DFT results

When orthorhombic ordered NbAs0.5P0.5 (Imm2) is calculated with SevenNet-0 (machine-learned potential), the bulk elastic modulus is 163 GPa.